DFT results

compound, space group, system, theory, remark, result
Mg4Ag5Bi, P4/mmm, -, SG4, doubtful, "near-Fermi-level density of states (DOS, window half-width ≈ 0.4 eV) 0.270 states/eV per atom"
Ag2Cr2MnS6 (110), C2/m, 10.1 Å thick, r²SCAN, -, total magnetic moment per atom 0.82 μB per atom
N2ScY, P2/m, "O_N center (site 2 of 4), 1-in-12 replacement", GGA-PBEsol, -, substitutional energy -3.27 eV
Cr2MoN4Nb, P3m1, -, MACE-MPA-0 (machine-learned potential), -, B_0 336 GPa
MnP4, Cc, "Sn_P center (site 8 of 8), 1-in-32 replacement", PET-OMat-S (machine-learned potential), -, substitutional energy 2.04 eV
Hf3Mn2Ir, P4/mmm, "Co substituting for Mn, 1 in 8", r²SCAN, -, "near-Fermi-level density of states (DOS, window half-width ≈ 0.4 eV) 0.625 states/eV per atom; spin polarization near E_F -29.39 %; net magnetic moment of the simulation cell (spin only) 0.526 μ_B; largest on-site spin moment 1.111 μ_B"
AlCuZn2, I4/mmm, -, PET-OMAD-S (machine-learned potential), -, formation enthalpy -0.06 eV/atom
Al3Cu3NbTa, P4mm, "Co_Cu center (next to 2 Al, 6 Cu, 2 Nb and 2 Ta), 1-in-12 replacement", WC, doubtful: it includes the strain energy of another functional's geometry, substitutional energy -0.29 eV
A15 PdTi3, -, "Ag_Pd center, 1-in-8 replacement", optPBE-vdW, -, "near-Fermi-level density of states (DOS, window half-width ≈ 0.4 eV) 1.384 states/eV per atom"
GeSc4Te4 (110), C2/m, 7.6 Å thick, DFT-LDA, -, electron affinity χ 4.31 eV
Cd2Te3Zn, C2, -, GGA-PBEsol, -, computed maximum gap around the Fermi energy 0.777 eV; computed ε(lowest unoccupied) − ε(highest occupied) 0.777 eV
Gd2O5Zr, Cmcm, -, r²SCAN, -, directionally averaged hole effective mass (harmonic mean) 1.610 m0; largest on-site spin moment 6.749 μ_B
As2Ni8Sn (100), P-1, 8.2 Å thick, GGA-PBEsol, -, surface energy per unit area 1.55 J/m²
Ga2GeSiSr3, C2, "Sb_Ge center, 1-in-5 replacement", PET-OMAD-S (machine-learned potential), -, substitutional energy -0.30 eV
GeHfO4, C2/c, -, GW (G0W0@r²SCAN), -, computed maximum gap around the Fermi energy 6.587 eV; computed ε(lowest unoccupied) − ε(highest occupied) 6.587 eV
AlCrHfRu, F-43m, -, LAK, -, largest on-site spin moment 3.338 μ_B
Se8TaW3, Imm2, "As_Se center (site 4 of 4), 1-in-16 replacement", r²SCAN+D3(BJ), -, "lattice constant a 3.336 Å; unit-cell edge length b 25.89 Å; c-axis length 5.786 Å; doped-site bond distance d_avg, averaged over the 3 nearest neighbours 2.534 Å; relative variation of the volume per atom -0.099 %"
Al3Cu, P-3m1, "In_Al center (site 5 of 7), 8.33% In-doped", GGA-PBEsol, -, "near-Fermi-level density of states (DOS, window half-width ≈ 0.4 eV) 0.364 states/eV per atom"
AuIr2Zn4, Cmmm, "v_Zn^0 center (11-fold site), supercell size: 28 atoms, reference: pure elements", GGA-PBEsol, -, formation energy 2.28 eV
Au2BaO2, Fddd, "La_Ba center, 1-in-6 replacement", AM05, doubtful: it includes the strain energy of another functional's geometry, substitutional energy 0.19 eV
HfIn2O7Si (010), Cm, 4.4 Å thick, GGA-PBEsol, -, ionization energy 6.30 eV
Au8Ga2Sb, C2/m, -, DFT-LDA, "doubtful: the k-mesh, or the interpolation on it, may be too coarse", "near-Fermi-level density of states (DOS, window half-width ≈ 0.4 eV) 0.304 states/eV per atom"
Co5Nb, Cmmm, -, GGA-PBEsol, -, "near-Fermi-level density of states (DOS, window half-width ≈ 0.2 eV) 1.098 states/eV per atom; spin polarization near E_F -39.60 %; G_H 111.2 GPa; Young's modulus (Voigt–Reuss–Hill average) 288.4 GPa; largest on-site spin moment 1.240 μ_B; ν_H 0.297"
EuRbS2 (11-20), R-3m, 8.3 Å thick, GGA-PBEsol, -, surface energy per unit area 0.60 J/m²
SrTe2 (100), I4/mcm, 10.4 Å thick, r²SCAN, -, ionization energy 5.00 eV
C2GaSnZr4, P-6m2, -, GGA-PBEsol, without LO-TO splitting, highest-frequency Γ mode without LO–TO splitting 577 cm-1
Fe12Ge2InZn, I4/mmm, -, r²SCAN, -, V/N 12.5 Å³/atom
rock-salt InP, -, -, WC, -, "near-Fermi-level density of states (DOS, window half-width ≈ 0.4 eV) 0.497 states/eV per atom"
CsSbSn, P3m1, -, r²SCAN, -, lattice constant a 4.541 Å; c-axis length 7.045 Å
Si6Ti3V2Zr, Pm, "Zr_Ti^0 center (next to 8 Si, 2 Ti and 2 Zr), supercell size: 24 atoms, reference: pure elements", r²SCAN, -, formation energy 0.16 eV
SnPt2Se6, -, "Pb substituting for Sn in a sheet, 1 in 4", HSE12s, -, electron affinity χ 4.65 eV
Ba6Ge4In3Zn, C2, -, HSE, doubtful: it includes the strain energy of another functional's geometry, ΔE_mix vs. Immm Ba3Zn2Ge2 and Immm Ba3In2Ge2 -2.291 meV atom⁻¹